Within TASK, Al replacing Zr near the interface of an amorphous ZrO2 layer on amorphous Al2O3 (2.7 Å into the amorphous ZrO2 from interface 1, at a site bonded to 8 O) (remark: one site in one model; includes a wider rearrangement of the stack; involves a charge at which the stack's own anions bond to each other; not converged with the cell's size; the same calculation in HSE06 missed its lab check) is found to have an E(+1/-1) − E_V, with E_V of amorphous ZrO2 of 0.62 eV.